First-principles data

dehydrated a-SiO2 surface carrying free OH groups (1.4 per nm²) alongside strained, exposed Si atoms, surface O atom (bonded to H and Si; donating an H bond to O; 2.5 Å below the adsorbate-free surface's top heavy atom) beside reacted CF3COOH (split into C2F3O2 (on Si) and H (on O)), adsorbed at a surface density of 0.69 × 10¹⁴ per cm²
functional: r2SCAN on r2SCAN+rVV10 geometries
remark: one small patch, and a learned potential made the glass; the surface is metastable, as it has a lower form; other products may be lower
ground-state Bader charge of O: -1.49 e
Bader atomic charge q(O) in the core-hole final state, hole charge counted: -1.04 e

wurtzite zinc monoxide, gallium-for-zinc substitution complexed with a magnesium-for-zinc substitution (Ga_{Zn}–Mg_{Zn}), charge +1, atom: O with 1 Ga at 1.88 Å, 1 Mg at 2.00 Å and 2 Zn at 2.03 Å, 1.9 Å from the defect
functional: r²SCAN
ground-state Bader charge of O: -1.36 e
shift in the QTAIM atomic charge of O from its value in the defect-free crystal: -0.09 e

monoclinic hafnium(IV) oxide in P21/c, no. 14, silicon-for-hafnium substitution complexed with a tin-for-hafnium substitution (Si_{Hf}–Sn_{Hf}), charge 0, atom: O with 1 Si at 1.67 Å, 1 Sn at 2.07 Å and 1 Hf at 2.11 Å, 1.7 Å from the defect
functional: r²SCAN
ground-state Bader charge of O: -1.45 e
shift in the QTAIM atomic charge of O from its value in the defect-free crystal: -0.16 e

adsorbate-free Ir(111), O atom (bonded to Mo, and to Ir of the surface) of intact adsorbed MoO2Cl2, adsorbed at a surface density of 0.98 × 10¹⁴ per cm²
functional: r2SCAN on r2SCAN+rVV10 geometries
remark: partly dissociated, with a bond stretched by over 18%; at best metastable, as a reacted form is lower
ground-state Bader charge of O: -0.86 e
Bader atomic charge q(O) in the core-hole final state, hole charge counted: -0.64 e
screening electrons gained by the adsorbate with the core hole (Bader count, which overstates charge transfer): 0.83

O/TiN(111) (1 ML in bulk-continuation N sites, 1/3 of the O present as OH), surface O atom (bonded to 3 Ti, and to Hf of the adsorbate; level with the adsorbate-free surface's top heavy atom; one of 3 alike) beside the adsorbed product of the step O-H* + HfCl4 → O-HfCl3* + HCl, adsorbed at a surface density of 1.08 × 10¹⁴ per cm²
functional: r2SCAN on r2SCAN+rVV10 geometries
remark: an idealized termination; the product may have lower forms
ground-state Bader charge of O: -1.30 e
Bader atomic charge q(O) in the core-hole final state, hole charge counted: -0.84 e

bare (100)-oriented silicon surface with asymmetric dimers in a primitive (2×2) pattern, O atom (bonded to C; 4.3 Å above the adsorbate-free surface's top heavy atom; one of 3 alike) of intact adsorbed W(CO)6, adsorbed at a surface density of 0.85 × 10¹⁴ per cm²
functional: r2SCAN on r2SCAN+rVV10 geometries
remark: at best metastable, as a reacted form is lower
ground-state Bader charge of O: -1.13 e
range (max − min) of O 1s shifts over like atoms in the initial-state approximation: 0.15 eV

α-quartz germanium(IV) oxide, vacant oxygen site complexed with hydrogen at an interstitial site (Va_{O}–H_{i}), q = +1
functional: r²SCAN
remark: the vacancy's electrons may be shared out unevenly
Bader atomic charge at a single O site (distance to defect centre: 3.9 Å): -1.24 e
Bader atomic charge at a single O site (distance to defect centre: 4.2 Å): -1.27 e
Bader atomic charge at a single O site (distance to defect centre: 4.4 Å): -1.26 e

clean NiSi(010) (Pnma setting, b the shortest axis), O atom (bonded to H and C, and to Si of the surface; donating an H bond to O) of intact adsorbed hexafluoroacetylacetone (enol), adsorbed at a surface density of 0.89 × 10¹⁴ per cm²
functional: r2SCAN on r2SCAN+rVV10 geometries
remark: the thin slab distorts; the surface is metastable, as it has a lower form
ground-state Bader charge of O: -1.33 e
Bader atomic charge q(O) in the core-hole final state, hole charge counted: -0.84 e
screening electrons gained by the adsorbate with the core hole (Bader count, which overstates charge transfer): 0.51